When the S_{P} defect in BaPd2PSb (Fmmm) (sublattice concentration 1/6) is calculated with r2SCAN, the substitution energy is -0.5 eV. When SrMg5P4 (P-3m1) is calculated with PBEsol, the second-order elastic constant C13 is 31.28 GPa, the second-order elastic constant C33 is 102.0 GPa, the second-order elastic constant C44 is 38.05 GPa, the Poisson's ratio (Voigt–Reuss–Hill average) is 0.261, the isotropic aggregate V_P is 6.340 km s⁻¹ and the polycrystalline transverse sound velocity is 3.604 km s⁻¹. We ran PBEsol on a (001)-oriented surface of Au5Zn2 (C2/c) (slab thickness = 3.7 Å) and found that its density of states within about 0.2 eV of the Fermi energy is 0.322 states/eV per atom. We ran PBEsol on the neutral V_{Cd} defect (site 3 of 3) in Cd3Zn4S4Se3 (R3m) (supercell size: 42 atoms) (remark: doubtful: the moment doesn't fit the electron count, so bands are partly filled on this k-mesh) and found that its net spin magnetic moment per cell is 0.644 μB and its largest atomic spin magnetic moment is 0.089 μB. When the Pt_{Pd} defect in Mg5Pd (P31m) (sublattice concentration 1/12) is calculated with r2SCAN-L (remark: doubtful: it includes the strain energy of another functional's geometry), the substitution energy is -0.6 eV. When MgV2Se4 (C2/m) is calculated with rMS-RPBEl (remark: doubtful: it includes the strain energy of another functional's geometry), the E_f is -0.8 eV per atom. We ran PBEsol on the Au_{W} defect in tungstic oxide (P-42_1m) (doped with 25% gold) (remark: doubtful: the moment doesn't fit the electron count, so bands are partly filled on this k-mesh) and found that its computed HOMO-LUMO gap is 0.000 eV. When Li2PdI6 (P-31m) is calculated with rev-vdW-DF2, the computed bandgap energy is 0.8 eV. When ScCu2InO4 (C2/m) is calculated with HSE06, the computed maximum gap around the Fermi energy is 2.544 eV and the computed HOMO-LUMO gap is 2.544 eV. When Sc6GeTe5 (C2/m) is calculated with SOGGA (remark: doubtful: it includes the strain energy of another functional's geometry), the E_f is -1.1 eV per atom. When CoNi3Ag2Al6 (I4mm) is calculated with PBEsol+SOC (remark: doubtful: it includes the strain energy of another functional's geometry), the E_mix (ref. Co2AgAl3 and Ni2AgAl3, both P4/mmm) is 5.829 meV per atom. When a (110)-oriented surface of ordered Hf0.5Zr0.5Ag (P4mm) (slab thickness = 9.7 Å) is calculated with r2SCAN, the specific surface energy is 1.7 J/m^2. We ran MACE-MPA-0 (machine-learned potential) on Hf2Ti2MoIr3 (F222) and found that its E_mix (ref. Ti4MoIr3 and Hf4MoIr3, both I4/mmm) is 40.30 meV per atom. When Pt substituting for Au in CrPd2Au (P4/mmm) (1 in 8) is calculated with r2SCAN, the substitution energy is -0.1 eV. We ran HSE06 on the neutral Zr_{Cu} defect in Zr2CuP (Amm2) (pure-element reservoirs, 28-atom supercell) (remark: doubtful: it includes the strain energy of another functional's geometry) and found that its E_f is 2.2 eV. When Y5Ir4Ni (P4/mmm) is calculated with PBEsol (remark: without LO-TO splitting), the highest-frequency Γ mode without LO–TO splitting is 218 1/cm. We ran rev-vdW-DF2 on the neutral La_{Al} defect in LaScAl2 (Fm-3m) (supercell size: 64 atoms) and found that its density of states within about 0.4 eV of the Fermi energy is 0.563 states/eV per atom. When VWPd4 (P4/mmm) is calculated with PET-OMAD-S (machine-learned potential), the second-order elastic constant C44 is 103.2 GPa, the Poisson's ratio (Voigt–Reuss–Hill average) is 0.318, the isotropic aggregate V_P is 5.064 km s⁻¹, the polycrystalline transverse sound velocity is 2.618 km s⁻¹ and the θ_D from the mean sound velocity is 358.8 K. We ran r2SCAN+SOC on the Au_{Pt} defect in YbPt2 (Fd-3m) (sublattice concentration 1/16) (remark: doubtful) and found that its density of states within about 0.4 eV of the Fermi energy is 3.573 states/eV per atom. When BaHfSn2O7 (C2) is calculated with HSE06, the lattice parameter a is 7.595 Å, the unit-cell parameter b is 9.095 Å, the c-axis lattice parameter is 5.201 Å, the calculated density is 6.224 g/cm³, the average nearest-neighbor distance ⟨d_NN⟩ is 2.005 Å and the mean Hf–neighbor distance (6 nearest neighbors) is 2.086 Å. When a (110)-oriented surface of ordered Hg0.5Zn0.5Se (I-42d) (slab thickness = 6.3 Å) is calculated with r2SCAN, the EA is 4.2 eV. When a (100)-oriented surface of Pd2Ni2Zn3 (R-3m) (slab thickness = 10.0 Å) is calculated with PBEsol, the workfunction is 4.5 eV. When a neutral Nb vacancy (site 6 of 6) in Nb8As3P5 (Amm2) (32-atom cell, from the pure elements) is calculated with PBEsol, the E_f is 4.3 eV. When PdAu2Zn6 (C2/m) is calculated with PBEsol, the softest optical mode frequency at q = 0 (negative if unstable) is 69.61 1/cm.